Simulation summary

Crystal	Case	Theory	Remark	Result
aqueous cleavage of the Si-O bond of Si(OH)2-O in the ring Si(OH)2O(SiH2O)4 (a cluster model of SiO2) by HF with H3PO4	associative route in 1 M pre-associated etchant with 3 extra explicit solvent waters	PBE0-D3(BJ)/SMD//B3LYP-D4	this method missed its lab check; in ωB97M-V/SMD it lies below a neighboring minimum, so is no barrier from that side	Gibbs free energy change from the isolated reactants to the second transition state (hydrogen transfer) at 25 °C 26.0 kJ mol⁻¹
HF-induced splitting of Hf(OH)$_3$-OHf(OH)$_3$ (HfO$_2$ model cluster) at its Hf–O bond with H$_3$O⁺ as co-reactant under aqueous conditions	reactants plus 3 explicit H2O, preformed etchant complex conc. 1 M, incoming group attaches to the metal first	LC-ωPBE-D3(BJ)/SMD//B3LYP-D4	this method missed its lab check; includes the metal's uptake of water; the metal may hold too few waters; forms with a further bridge, which can be much lower, were left out	free energy of the second transition state (Hf–O bond breaking) relative to the isolated reactants at 25 °C -144.7 kJ mol⁻¹
aqueous-phase oxidation of Ga(OH)$_2$(H$_2$O)-PH$_2$ (a model cluster for GaP) with Cl$_2$ at the Ga-P bond	reactants plus 3 explicit H2O, etchant conc. 1 M, multistep oxidative route	ωB97M-V/C-PCM//B3LYP-D4	this method missed its lab check; in ωB97M-V/SMD it lies below a neighboring minimum, so is no barrier from that side; includes the metal's uptake of water; the metal may hold too few waters	free energy of the second transition state (Ga–P bond breaking) relative to the isolated reactants at 25 °C -233.4 kJ mol⁻¹
the aqueous cleavage of the Si-N bond of SiF3-N(SiH3)2 (a cluster model of silicon nitride) by OH⁻	6 further explicit waters, etchant at 1 mol/L, associative path	ωB97M-V/SMD//B3LYP-D4	this method missed its lab check; in ωB97M-V/SMD it lies below a neighboring minimum, so is no barrier from that side	Gibbs energy of the Si–O bond-forming transition state (TS2) at 25 °C measured from the reactants at infinite separation -42.0 kJ mol⁻¹; G$_{rel}$ of the 4th TS (Si–N bond-breaking step, 25 °C, separated reactants as reference) -66.5 kJ mol⁻¹
the aqueous cleavage of the Si-P bond of SiF3-PH2 (a cluster model of phosphorus-doped silicon) by water	3 further explicit waters, in pure water, associative path	DLPNO-CCSD(T)/CBS//B3LYP-D4 plus ωB97M-V/SMD solvation	this method missed its lab check; in ωB97M-V/SMD it lies below a neighboring minimum, so is no barrier from that side	Gibbs free energy change from the isolated reactants to the second transition state (hydrogen transfer) at 25 °C 22.2 kJ mol⁻¹
hydrolysis of the Si–Ge bond in the SiGe cluster model SiH$_2$(GeH$_3$)-GeH$_3$ by H2O in aqueous solution	direct reaction in pure water with 2 more waters included explicitly, no intermediate adduct	PBE0-D3(BJ)/SMD//B3LYP-D4	this method missed its lab check; in ωB97M-V/SMD it lies below a neighboring minimum, so is no barrier from that side	G(TS2, 2 H transfers) − G(separated reactants) at 25 °C 97.7 kJ mol⁻¹
Si–O bond cleavage by aqueous HF$_2$⁻ in the low-k organosilicate cluster model Si(CH$_3$)$_2$(OH)-OSi(OH)$_3$	explicit solvation by 3 further H2O, 1 mol dm⁻³ etchant, by an associative mechanism	r2SCAN-D4/SMD//B3LYP-D4	this method missed its lab check; no saddle was found, so a constrained structure stands in for it	Gibbs free energy of TS2 (Si–O bond cleavage with H transfer) relative to the separated reactants at 25 °C 60.4 kJ mol⁻¹
Si-Si bond-breaking attack of HF$_2$⁻(aq) on the SiH(SiH$_3$)$_2$-SiH$_3$ cluster model of silicon	explicit solvation by 6 further H2O, 1 mol dm⁻³ etchant, by an associative mechanism	ωB97M-V/C-PCM//B3LYP-D4	this method missed its lab check; no saddle was found, so a constrained structure stands in for it	Gibbs free energy of TS2 (Si–Si bond cleavage) relative to the separated reactants at 25 °C 125.7 kJ mol⁻¹
the aqueous oxidation of the Si-Si bond of Si(OH)3-SiH2OH (a cluster model of silicon) by H2O2	3 further explicit waters, etchant at 1 mol/L, multistep oxidation	DLPNO-CCSD(T)/CBS//B3LYP-D4 plus ωB97M-V/SMD solvation	this method missed its lab check; in ωB97M-V/SMD it lies below a neighboring minimum, so is no barrier from that side	Gibbs free energy change from the isolated reactants to the second transition state (hydrogen transfer) at 25 °C 70.1 kJ mol⁻¹
Ge–H bond of Ge(SiH$_3$)$_3$–H, a SiGe cluster model, cleaved by OH⁻ with N(CH$_3$)$_4$⁺ in water	1 M pre-complexed etchant, +3 explicit H2O, direct reaction, no adduct formed	ωB97M-V/SMD//B3LYP-D4	this method missed its lab check; in ωB97M-V/SMD it lies below a neighboring minimum, so is no barrier from that side	Gibbs free energy change from the isolated reactants to the second transition state (hydrogen transfer) at 25 °C 112.6 kJ mol⁻¹
Si–N bond cleavage in Si(CH$_3$)$_2$(NH$_2$)-NHSiH$_3$ (SiCN cluster model) by HF with H$_3$PO$_4$ in aqueous solution	associative route in 1 M pre-associated etchant with 3 extra explicit solvent waters	r2SCAN-D4/SMD//B3LYP-D4	this method missed its lab check; in ωB97M-V/SMD it lies below a neighboring minimum, so is no barrier from that side	Gibbs free energy change from the isolated reactants to the second transition state (hydrogen transfer) at 25 °C -31.4 kJ mol⁻¹
the aqueous cleavage of the Si-C bond of SiF3-CH2Cl (a cluster model of a low-k film, as made or after a plasma) by water	3 further explicit waters, in pure water, associative path	DLPNO-CCSD(T)/CBS//B3LYP-D4 plus ωB97M-V/SMD solvation	this method missed its lab check; in ωB97M-V/SMD it lies below a neighboring minimum, so is no barrier from that side	Gibbs free energy change from the isolated reactants to the second transition state (hydrogen transfer) at 25 °C 24.0 kJ mol⁻¹
HF-induced splitting of Ga(OH)$_2$(H$_2$O)-NHGa(OH)$_2$(H$_2$O) (GaN model cluster) at its Ga–N bond with H$_3$O⁺ as co-reactant under aqueous conditions	reactants plus 3 explicit H2O, preformed etchant complex conc. 1 M, incoming group attaches to the metal first	r2SCAN-D4/SMD//B3LYP-D4	this method missed its lab check; no saddle was found, so a constrained structure stands in for it; includes the metal's uptake of water; the metal may hold too few waters; forms with a further bridge, which can be much lower, were left out	free energy of the second transition state (Ga–N bond breaking) relative to the isolated reactants at 25 °C -1.5 kJ mol⁻¹
W–N bond cleavage in WO$_2$(OH)-NHWO$_2$OH (a cluster model of an oxidized tungsten nitride surface) by HF in aqueous solution	explicit solvation by 3 further H2O, 1 mol dm⁻³ etchant, mechanism in which the metal first coordinates the new ligand	r2SCAN-D4/SMD//B3LYP-D4	this method missed its lab check; in ωB97M-V/SMD it lies below a neighboring minimum, so is no barrier from that side; includes the metal's uptake of water; the metal may hold too few waters; forms with a further bridge, which can be much lower, were left out	Gibbs free energy of TS2 (W–N bond cleavage with H transfer) relative to the separated reactants at 25 °C -36.9 kJ mol⁻¹
cleavage of the Sn–O bond by H$_2$O$_2$ (O–O bond retained) in water for the Sn(OH)$_3$-OSn(OH)$_3$ cluster model of SnO$_2$	explicit solvation by 3 further H2O, 1 mol dm⁻³ etchant, mechanism in which the metal first coordinates the new ligand	PBE0-D3(BJ)/SMD//B3LYP-D4	this method missed its lab check; in ωB97M-V/SMD it lies below a neighboring minimum, so is no barrier from that side; includes the metal's uptake of water; the metal may hold too few waters; forms with a further bridge, which can be much lower, were left out	Gibbs free energy change from the isolated reactants to the second transition state (hydrogen transfer) at 25 °C -60.6 kJ mol⁻¹
aqueous reaction Ti(OSiH$_3$)$_2$(OH)-OSiH$_3$ + H$_3$PO$_4$ (Ti–O cleavage, Ti silicate cluster model)	explicit solvation by 3 further H2O, 1 mol dm⁻³ etchant, mechanism in which the metal first coordinates the new ligand	r2SCAN-D4/SMD//B3LYP-D4	this method missed its lab check; in ωB97M-V/SMD it lies below a neighboring minimum, so is no barrier from that side; includes the metal's uptake of water; the metal may hold too few waters; forms with a further bridge, which can be much lower, were left out	Gibbs free energy change from the isolated reactants to the second transition state (hydrogen transfer) at 25 °C -18.9 kJ mol⁻¹
breaking of the Ge–O bond of cluster Ge(GeH$_3$)$_2$(OH)–OGeH$_3$ (model of the native oxide on germanium) by HCl in water	associative route in 1 M pre-associated etchant with 3 extra explicit solvent waters	ωB97M-V/C-PCM//B3LYP-D4	this method missed its lab check; in ωB97M-V/SMD it lies below a neighboring minimum, so is no barrier from that side	free energy of the second transition state (Ge–O bond breaking) relative to the isolated reactants at 25 °C 3.5 kJ mol⁻¹
H$_3$O⁺-mediated acid hydrolysis of Si(OH)$_3$-F at the silicon–fluorine bond in aqueous media	explicit solvation by 6 further H2O, 1 mol dm⁻³ etchant, by an associative mechanism	LC-ωPBE-D3(BJ)/SMD//B3LYP-D4	this method missed its lab check; in ωB97M-V/SMD it lies below a neighboring minimum, so is no barrier from that side; probably too high, as the hydronium must stay beside the bond	Gibbs free energy change from the isolated reactants to the second transition state (hydrogen transfer) at 25 °C 50.0 kJ mol⁻¹
the aqueous cleavage of the Si-Si bond of SiF3-SiH2SiH3 (a cluster model of silicon) by OH⁻	3 further explicit waters, etchant at 1 mol/L, associative path	PBE0-D3(BJ)/SMD//B3LYP-D4	this method missed its lab check; in ωB97M-V/SMD it lies below a neighboring minimum, so is no barrier from that side	G(TS2, 2 H transfers) − G(separated reactants) at 25 °C 11.3 kJ mol⁻¹
Al-As bond breaking by OH⁻(aq) in AlAs modeled as an Al(OH)$_2$(H$_2$O)-AsH$_2$ cluster	1 M etchant, +3 explicit H2O, hydrolytic cleavage	r2SCAN-D4/SMD//B3LYP-D4	this method missed its lab check; in ωB97M-V/SMD it lies below a neighboring minimum, so is no barrier from that side; includes the metal's uptake of water; the metal may hold too few waters	Gibbs free energy change from the isolated reactants to the second transition state (hydrogen transfer) at 25 °C -74.4 kJ mol⁻¹
aqueous cleavage of the B-O bond of BF2-OSi(OH)3 (a cluster model of borosilicate glass) by HO2⁻ (keeping its O-O bond)	explicit solvation by 3 further H2O, 1 mol dm⁻³ etchant, by an associative mechanism	ωB97M-V/SMD//B3LYP-D4	this method missed its lab check; in ωB97M-V/SMD it lies below a neighboring minimum, so is no barrier from that side	Gibbs free energy change from the isolated reactants to the second transition state (hydrogen transfer) at 25 °C -47.2 kJ mol⁻¹
aqueous WO$_2$(OH)-OWO$_2$OH + F⁻ reaction (W–O cleavage, WO$_3$ cluster model)	1 more explicit water molecule(s), etchant 1 M, mechanism in which the metal first takes up the new group	r2SCAN-D4/SMD//B3LYP-D4	this method missed its lab check; in ωB97M-V/SMD it lies below a neighboring minimum, so is no barrier from that side; includes the metal's uptake of water; the metal may hold too few waters; with so few waters the separated reactants lie too high, so the etchant seems too reactive; forms with a further bridge, which can be much lower, were left out	Gibbs energy of the second transition state relative to the separated reactants (W-O forms, W-O breaks and H transfer, 25 °C) -78.0 kJ/mol
the aqueous cleavage of the Si-N bond of Si(CH3)(NH2)2-NHSiH3 (a cluster model of SiCN) by F⁻ with NH4⁺	3 further explicit waters, etchant at 1 mol/L, its parts already together, associative path	LC-ωPBE-D3(BJ)/SMD//B3LYP-D4	this method missed its lab check; in ωB97M-V/SMD it lies below a neighboring minimum, so is no barrier from that side	G(TS2, 2 H transfers) − G(separated reactants) at 25 °C 53.0 kJ mol⁻¹
aqueous reaction SnF$_3$-OSi(OH)$_3$ + H$_3$PO$_4$ (Sn–O cleavage, Sn silicate cluster model)	explicit solvation by 3 further H2O, 1 mol dm⁻³ etchant, mechanism in which the metal first coordinates the new ligand	LC-ωPBE-D3(BJ)/SMD//B3LYP-D4	this method missed its lab check; in ωB97M-V/SMD it lies below a neighboring minimum, so is no barrier from that side; includes the metal's uptake of water; the metal may hold too few waters; forms with a further bridge, which can be much lower, were left out	Gibbs free energy change from the isolated reactants to the second transition state (hydrogen transfer) at 25 °C -118.2 kJ mol⁻¹
aqueous cleavage of the Ge-Si bond of Ge(OH)2-Si on an edge of a ten-atom cage cut from silicon and capped with H, as on a (100) face, with Si elsewhere (a cluster model of SiGe) by OH⁻	explicit solvation by 3 further H2O, 1 mol dm⁻³ etchant, by an associative mechanism	LC-ωPBE-D3(BJ)/SMD//B3LYP-D4	this method missed its lab check; no saddle was found, so a constrained structure stands in for it	free energy of the second transition state (Ge–Si bond breaking) relative to the isolated reactants at 25 °C 73.2 kJ mol⁻¹
aqueous Si-Cl bond breaking on post-halogen-etch Si (Si(SiH$_3$)$_3$-Cl cluster) with HF as the attacking species	explicit solvation by 3 further H2O, 1 mol dm⁻³ etchant, by an associative mechanism	DLPNO-CCSD(T)/CBS//B3LYP-D4 plus ωB97M-V/SMD solvation	this method missed its lab check; no saddle was found, so a constrained structure stands in for it	free energy of the second transition state (Si–Cl bond breaking) relative to the isolated reactants at 25 °C 24.6 kJ mol⁻¹
Si–H bond of SiH(GeH$_3$)$_2$–H, a SiGe cluster model, cleaved by water with NH$_3$ assisting, in water	explicit solvation by 3 further H2O, 1 mol dm⁻³ etchant, by an associative mechanism	r2SCAN-D4/SMD//B3LYP-D4	this method missed its lab check; no saddle was found, so a constrained structure stands in for it	free energy of the second transition state (Si–H bond breaking) relative to the isolated reactants at 25 °C 93.4 kJ mol⁻¹
Si-Ge bond breaking by HF$_2$⁻(aq) in SiGe modeled as a Si(GeH$_3$)(SiH$_3$)(OH)-GeH$_3$ cluster	explicit solvation by 3 further H2O, 1 mol dm⁻³ etchant, by an associative mechanism	r2SCAN-D4/SMD//B3LYP-D4	this method missed its lab check; no saddle was found, so a constrained structure stands in for it	free energy of the second transition state (Si–Ge bond breaking) relative to the isolated reactants at 25 °C 55.9 kJ mol⁻¹
Ti silicate Ti-O scission by HF with H$_3$O⁺ (aqueous, cluster model Ti(OH)$_3$-OSi(OH)$_3$)	reactants plus 3 explicit H2O, preformed etchant complex conc. 1 M, incoming group attaches to the metal first	PBE0-D3(BJ)/SMD//B3LYP-D4	this method missed its lab check; a structure keeps a stray imaginary mode; includes the metal's uptake of water; the metal may hold too few waters; forms with a further bridge, which can be much lower, were left out	Gibbs free energy change from the isolated reactants to the second transition state (hydrogen transfer) at 25 °C -26.4 kJ mol⁻¹
breaking by HF$_2$⁻ in the presence of NH$_4$⁺, in water, of the Si-Si bond of a corner Si(OH)-Si on a ten-atom silicon cage capped with H (a (111)-face cluster model of silicon)	associative route in 1 M pre-associated etchant with 3 extra explicit solvent waters	ωB97M-V/SMD//B3LYP-D4	this method missed its lab check; no saddle was found, so a constrained structure stands in for it	G$_{rel}$(TS2) for Si-Si scission and H transfer (T = 25 °C, isolated reactants = 0) 66.9 kJ mol⁻¹
Si–Si bond breaking by F⁻ attack on SiH$_2$(SiH$_3$)-SiH$_3$ in water (cluster model for Si)	explicit solvation by 2 further H2O, 1 mol dm⁻³ etchant, by an associative mechanism	DLPNO-CCSD(T)/CBS//B3LYP-D4 plus ωB97M-V/SMD solvation	this method missed its lab check; no saddle was found, so a constrained structure stands in for it	Gibbs free energy of TS2 (Si–Si bond cleavage) relative to the separated reactants at 25 °C 88.1 kJ mol⁻¹
the aqueous cleavage of the Si-H bond of Si(OSiH3)(SiH3)2-H (a cluster model of silicon's native oxide) by water (helped by H3PO4)	3 further explicit waters, etchant at 1 mol/L, associative path	ωB97M-V/SMD//B3LYP-D4	this method missed its lab check; in ωB97M-V/SMD it lies below a neighboring minimum, so is no barrier from that side	G(TS2, 2 H transfers) − G(separated reactants) at 25 °C 87.8 kJ mol⁻¹